Neutral V(Zn) in ZnMnLa2N in P4/mmm (30-atom cell, from the pure elements) was studied in HSE06 hybrid DFT (remark: doubtful: it includes the strain energy of another functional's geometry), where its defect formation enthalpy ΔH_f equals 1.21 eV.
Within vdW-DF-cx, neutral V(Se) (site 4 of 4) in Zn4MgSe4Te in Cm (30-atom cell, from the pure elements) (remark: doubtful: it includes the strain energy of another functional's geometry) is found to have a defect formation enthalpy ΔH_f of 3.49 eV.
Neutral V(Ag) (site 3 of 4) in AlZn2Ag9 in P4/mmm (24-atom cell, from the pure elements) was studied in HSE06 hybrid DFT (remark: doubtful: it includes the strain energy of another functional's geometry), where its defect formation enthalpy ΔH_f equals 0.63 eV.
A neutral Cr-on-Te antisite (next to 3 Cr and 1 In) in InCr3VTe8 in R3m (26-atom cell, from the pure elements) was studied in GGA-PBEsol, where its defect formation enthalpy ΔH_f equals 3.50 eV.
Neutral Ca(Pt) in Ni6Pt2LaCaB2 in P6/mmm (36-atom cell, from the pure elements) was studied in GGA-PBEsol, where its defect formation enthalpy ΔH_f equals 0.90 eV.
Neutral V(Cs) (next to 1 As) in Cs4AsI in R-3m (24-atom cell, from the pure elements) was studied in r²SCAN+rVV10, where its defect formation enthalpy ΔH_f equals 1.19 eV.
Within r2SCAN meta-GGA, neutral v(V) in MoV2B6 in P6/mmm (54-atom cell, from the pure elements) is found to have a defect formation enthalpy ΔH_f of 1.59 eV.
Neutral Ge(i) in Al4Au3La2Ge in P-4m2 (30-atom cell, from the pure elements) was studied in r2SCAN meta-GGA, where its defect formation enthalpy ΔH_f equals 2.32 eV.
Neutral V(In) (site 1 of 3) in Ga3In3AsSb5 in P3m1 (36-atom cell, from the pure elements) was studied in GAM (remark: doubtful), where its defect formation enthalpy ΔH_f equals 1.84 eV.
Within HSE06 hybrid DFT, a neutral N vacancy in Zr2TiMo3N6 in P312 (36-atom cell, from the pure elements) (remark: doubtful: it includes the strain energy of another functional's geometry) is found to have a defect formation enthalpy ΔH_f of 2.68 eV.
Neutral V(Al) (3-fold site) in Al3LuC3 in P63/mmc (56-atom cell, from the pure elements) was studied in PET-OMat-S (machine-learned potential), where its defect formation enthalpy ΔH_f equals 4.85 eV.
Within MACE-MPA-0 (machine-learned potential), neutral Ru(Li) (8-fold site) in RuLi4H6 in R-3c (44-atom cell, from the pure elements) is found to have a defect formation enthalpy ΔH_f of 3.82 eV.